Simulation summary

[rev-vdW-DF2] subsurface interstitial O under the Si-terminated NiSi2(111) surface, 2.0 O atoms/nm², most stable site 2.58 to 5.16 Å deep (remark: a whole plane shifted sideways, so it may depend on the slab's size): vibrational frequency of O in the fixed host (lowest of three modes) = 177 cm⁻¹, vibrational frequency of O in the fixed host (middle of three modes) = 633 cm⁻¹, vibrational frequency of O in the fixed host (highest of three modes) = 718 cm⁻¹
[HSE06] cubic diamond (carbon), interstitial Ti (Ti(i)), in the lowest form on its migration path (remark: the same calculation in r2SCAN missed its lab check): lowest principal value of the elastic dipole (positive if it expands the crystal) (charge 0) = 22.0 eV, middle principal value of the elastic dipole (positive if it expands the crystal) (charge 0) = 22.0 eV, highest principal value of the elastic dipole (positive if it expands the crystal) (charge 0) = 133.6 eV
[harmonic transition-state theory on optB88-vdW//rev-vdW-DF2] AlBrI* dissociation to AlBr* + I* on the (110) face of the γ phase of TiAl, Al-terminated (remark: the same calculation in rev-vdW-DF2 missed its lab check on barriers): log10 of the forward rate constant in s⁻¹ (200 °C) = 10.2, log10 of the forward rate constant in s⁻¹ (300 °C) = 10.6, log10 of the forward rate constant in s⁻¹ (400 °C) = 10.9, log10 of the backward rate constant in s⁻¹ (300 °C, per site at unit coverages) = 11.8
[HSE06 + Boltzmann transport with a constant mean free path] Nb3In (Pm-3n), r2SCAN structure (remark: the same calculation in r2SCAN missed its lab check; the lattice has imaginary phonons at 295 K in one or more functionals; the mean Hall coefficient's sign depends on the scattering that is assumed): ordinary weak-field Hall coefficient at 295 K (negative if electron-like) = -0.117 ×10⁻¹⁰ m³/C
[ωB97M-V/SMD//B3LYP-D4] the intermediate in the aqueous cleavage of the Si-O bond of SiH3-OH by HF with H3O⁺, 3 further explicit waters, etchant at 1 mol/L, its parts already together, associative path; at this point: adduct: Si-O Wiberg bond order (bond to the leaving group) = 0.25, intrinsic atomic orbital charge on the central Si = 1.07 e, intrinsic atomic orbital charge on the leaving O = -0.74 e, Si-F Wiberg bond order (new bond) = 0.51
[r2SCAN+rVV10] GaEt3 adsorbed on bare Ti(0001), coverage 0.84 per nm², intact (remark: the slab's magnetism is unchecked; the slab's magnetism is probably much exaggerated; at best metastable, as a reacted form is lower in r2SCAN+rVV10): work function change on adsorption = -0.60 eV, magnitude of the adsorbate's Hirshfeld spin moment = 0.45 μB
[a collision-limit estimate on ωB97M(2)//PBE0-D3(BJ)] the gas-phase reaction CoCp(C4H6) → Co(C4H6) + Cp, C4H6: butadiene (remark: not checked against measurements; far from the other functionals; a ground state's spin is unsure): log10 of an upper bound on the high-pressure rate constant in s⁻¹ (200 °C) = -44.9, log10 of an upper bound on the high-pressure rate constant in s⁻¹ (300 °C) = -33.3, log10 of an upper bound on the high-pressure rate constant in s⁻¹ (400 °C) = -25.3
[harmonic transition-state theory on rev-vdW-DF2] reaction Si(CH3)2(N(C(CH3)(NCH3))(CH3))* → Me-amd* + Si(CH3)2* on Ru(0001), Me-amd: N,N'-dimethylacetamidinate (remark: this method missed its lab check on barriers): log10 of the forward rate constant in s⁻¹ (200 °C) = 9.7, log10 of the forward rate constant in s⁻¹ (300 °C) = 10.5, log10 of the forward rate constant in s⁻¹ (400 °C) = 11.0, log10 of the backward rate constant in s⁻¹ (300 °C, per site at unit coverages) = 6.6
[scalar-relativistic CCSD(T)] isolated neutral Cs–Hf atom pair, lowest electronic state found, head-on collision, by centre-of-mass energy (remark: not checked against measurements; lacks spin-orbit coupling, which matters here; less sure, as one determinant describes the pair poorly): distance of closest approach (at 3 eV) = 2.258 Å
[ωB97M-V//ωB97X-D3(BJ)] Cl-atom loss from the weakly bound gas-phase complex CH2ClI⁻ to give CH2I⁻ (remark: not checked against measurements): dissociation energy at 0 K = 3.44 eV
[r2SCAN+rVV10] hydroxylated m-ZrO2(-111) slab carrying 4.5 bridging OH per nm², reaction O-H* + HfCl4 → O-HfCl3* + HCl at a full inhibitor layer of butylphosphonic acid (bound by BuPO3H2 + OH* → PC4H10O3* + H2O; 4.5 per nm²), less one molecule per cell,, 1.33 nm² cell (remark: not checked against measurements; from a constrained structure, not a true saddle; the reference layer relaxed to a lower form; the true top may be higher): transition-state energy (relative to the separated reactants) = 0.15 eV, activation barrier (from the adsorbed state) = 0.62 eV, shift of the transition-state energy by the inhibitor (inhibited less uninhibited surface, each at its best site) = 2.51 eV
[PBE0-D3(BJ)//ωB97X-D3(BJ)] gas-phase dissociative electron attachment e⁻ + TiCpBr2 → TiBr2 + Cp⁻ (remark: not checked against measurements): thermochemical threshold energy at 0 K = 2.25 eV
[RPBE//rev-vdW-DF2] reaction TiCpCl3* + H* → TiCl3* + CpH* on Si-terminated C54-TiSi2(111) (remark: the path may rise further; only an estimate, as no saddle converged): activation barrier from the separately adsorbed reactants = 2.68 eV
[HSE06] beta-Si3N4 (P63/m), interstitial Ir, net spin 0 μB at charge -1 and 1 μB at charge -2 (remark: one charge is never the lowest (negative U)): mass-weighted displacement ΔQ between the charge states (-1/-2) = 9.06 amu^½ Å, largest displacement of an atom between the charge states (-1/-2) = 0.55 Å
[a collision-limit estimate on ωB97M(2)//PBE0-D3(BJ)] the gas-phase reaction Mg(guan)2 → Mg(guan) + guan, guan: N,N'-diisopropyl-2-dimethylamidoguanidinato (remark: not checked against measurements): log10 of an upper bound on the high-pressure rate constant in s⁻¹ (200 °C) = -26.6, log10 of an upper bound on the high-pressure rate constant in s⁻¹ (300 °C) = -18.2, log10 of an upper bound on the high-pressure rate constant in s⁻¹ (400 °C) = -12.3
[HSE06-D3(BJ) on r2SCAN+rVV10 geometries] antiparallel bilayer of H-WTe2 on H-MoTe2 midway between AbA BaB and AbA CbC stacking, sites lettered from the bottom, anions in capitals, strained to a common lattice (remark: not checked against measurements; sensitive to the layer spacing, which this method didn't relax): energy relative to AbA BaB stacking = 71.19 meV per unit cell
[HSE06] alpha-quartz silica, P-vacancy pair (P(Si)–V(O)), charge 0, spin 1/2, about C1 symmetry, nucleus: O with 2 Si at 1.61 to 1.64 Å, 1.64 Å from the atom with the most spin, the higher in isotropic coupling's size of 2 such: net p spin on the atom (in its PAW sphere) = 0.054 electrons
[r2SCAN molecular dynamics] SiGe (F-43m, cubic), Ge primary knock-on atom (PKA), bonded to 4 Si, 144-atom cell at 0 K, kicked along [-0.2 -1 -0.57], 29° from pointing at a bonded neighbour, on a line that passes 1.2 Å from the Si atom 2.1 Å ahead, one trajectory after a recoil of 22.6 eV: kinetic energy of the struck atom (at 665.39 fs) = 0.35 eV, kinetic energy of the struck atom (at 999.11 fs) = 0.30 eV
[a collision-limit estimate on PBE0-D3(BJ)] the gas-phase reaction GeH2(NMe3) → GeH2 + NMe3 (remark: not checked against measurements): log10 of an upper bound on the high-pressure rate constant in s⁻¹ (200 °C) = 4.4, log10 of an upper bound on the high-pressure rate constant in s⁻¹ (300 °C) = 6.6, log10 of an upper bound on the high-pressure rate constant in s⁻¹ (400 °C) = 8.2
[r2SCAN+rVV10] bare tetragonal SrTiO3(001), TiO2-ended, etch step *Ti + *OH + HCl(g) → *Ti-Cl + H2O(g) (HCl turning OH into H2O, with its Cl going to Ti; once the site has reacted with 1 HCl), 1.21 nm² cell: zero-point correction to the activation barrier (from the adsorbed state) = 0.01 eV, zero-point correction to the transition-state energy (relative to the separated reactants) = 0.04 eV, zero-point correction to the adsorption energy before reaction = 0.02 eV, zero-point correction to the reaction energy (from the separated reactants to the separated products) = 0.04 eV
[r2SCAN on HSE06 geometries] wurtzite GaN (P63mc), F on N's site, charge +1, spin 1/2, about Cs symmetry, nucleus: N with 4 Ga at 1.94 to 1.95 Å, 1.95 Å from the atom with the most spin, mean of 2 alike (remark: this charge is never the stable one; in a test radical the isotropic part was over 25% off the all-electron value): isotropic ¹⁴N hyperfine coupling a = 26.0 MHz, axial ¹⁴N hyperfine coupling b (A∥ = a + 2b) = 2.74 MHz
[ωB97X-D3(BJ)] gaseous BBr2I⁻, doublet, anion of: dibromoiodoborane: harmonic wavenumber (mode 1 of 6 in ascending order) = 111 cm-1, harmonic wavenumber (mode 2 of 6 in ascending order) = 118 cm-1, harmonic wavenumber (mode 3 of 6 in ascending order) = 183 cm-1, harmonic wavenumber (mode 4 of 6 in ascending order) = 382 cm-1, harmonic wavenumber (mode 5 of 6 in ascending order) = 600 cm-1, harmonic wavenumber (mode 6 of 6 in ascending order) = 642 cm-1
[ωB97M-V with measured sublimation enthalpies] reaction Rh(CH2CHCHCH2)Cp(g) + 9 (CH3)2NNH2(g) → Rh(s) + 9 CH3NCH2(g) + 9 HCN(g) + 29/2 H2(g) (remark: this method missed its lab check): reaction enthalpy at 298 K = 10.86 eV
[PBEsol ΔSCF on r2SCAN+rVV10 geometries] bare Cu(111) slab, I atom (bonded to Hf, and to 3 Cu of the surface; one of 2 alike) of intact adsorbed HfI4, coverage 1.14 per nm² (remark: its lab check passed, but had no case like this): core-level I 3d5/2 binding energy (from the Fermi level, calibrated to one measured line) = 619.87 eV
[PBEsol] hafnium lead carbide MAX phase, r2SCAN structure: product ρλ of resistivity and mean free path (constant mean free path, along a) = 10.2 ×10⁻¹⁶ Ω m², product ρλ of resistivity and mean free path (constant mean free path, along c) = 37.0 ×10⁻¹⁶ Ω m², product ρλ of resistivity and mean free path (constant mean free path, from the conductivity's mean over directions) = 13.4 ×10⁻¹⁶ Ω m²
[r2SCAN+rVV10] a free-standing (010) film of 6 cation layers cut from monoclinic (P21/c) HfO2, with 1 × (3 O replaced by 2 N) on each face per 26 Å² cell (remark: the same calculation in HSE06 missed its lab check; the k-mesh can miss a band edge): ionisation energy (from the bulk band edge, mean of both faces) = 8.27 eV
[r2SCAN+rVV10] parallel-plate capacitor of wurtzite-type AlN(0001) with both Mo(110) plates grounded, 8 cation planes thick, bcc Mo strained to fit the film, abrupt single-domain model, planes counted from the interface that the polarization points away from (remark: not checked against measurements): density of states at the Fermi level in cation plane 1 = 0.0087 per eV per cation, density of states at the Fermi level in cation plane 2 = 0.00066 per eV per cation, density of states at the Fermi level in cation plane 3 = 6.7e-05 per eV per cation, density of states at the Fermi level in cation plane 4 = 1.1e-05 per eV per cation, density of states at the Fermi level in cation plane 5 = 5.4e-05 per eV per cation, density of states at the Fermi level in cation plane 6 = 0.00049 per eV per cation
[ωB97M-V/SMD//B3LYP-D4 with no outer waters] [Sn(C2O4)(H2O)2]⁰(aq), distorted seesaw, singlet, ligand bound by 2 carboxyl O; ligand, in any protonation state: oxalate: lowest Wiberg bond order from Sn to the ligand's carboxyl O = 0.42, highest Wiberg bond order from Sn to the ligand's carboxyl O = 0.43, Wiberg bond order from Sn to water = 0.24
[transition-state theory on r2SCAN+rVV10] a-Ta2O5 with a surface OH coverage of 4.7 per nm², reaction C4H10O3P* + H2 → BuPO3H2 + H* at a full inhibitor layer of butylphosphonic acid (bound by BuPO3H2 + OH* → PC4H10O3* + H2O; 4.7 per nm²), 1.27 nm² cell, gas at 10 Pa (remark: this method missed its lab check on layers' densities and losses; one patch of a glass that a learned potential made; the reference surface relaxed to a lower form; the slab has a lower form): log10 of the rate constant of desorption of the gaseous product in s⁻¹ (250 °C) = 1.9, log10 of the reaction probability per collision (250 °C) = -21.2
[r2SCAN + transition-state theory with a kT/h prefactor] AsGaIn≡As• centre near the interface of Al2O3 on As-terminated In0.5Ga0.5As(001), 1.4 Å into the In0.5Ga0.5As from interface 2, the lower As-terminated (001) face of In0.5Ga0.5As against Al2O3, total charge +1, reaction: As-H + H on an anion → bare As + H2 (remark: one path at one site in one model; the bonds that change differ from those named; not checked against measurements): log10 of the zero-point-corrected forward rate per second (at 125 °C) = 3.7, log10 of the zero-point-corrected forward rate per second (at 400 °C) = 7.7
[RPBE//rev-vdW-DF2] the reaction AlH2(N(CH3)3)* → AlH2* + N(CH3)3* on Al-terminated Al3Ti(110) (remark: this method puts whole depositions too far uphill): reaction energy (each species adsorbed separately) = 0.12 eV
[r2SCAN+rVV10 on r2SCAN geometries] bare W(100), one impact of a neutral 8 eV He atom, incident along the normal, on a line that passes 1.18 Å from W at the top and 1.79 Å from W at the top, slab at 0 K, at the moment of the greatest force on the projectile (remark: not checked against measurements; one trajectory, not a mean): potential energy (relative to the slab at rest and the projectile far away) = 4.83 eV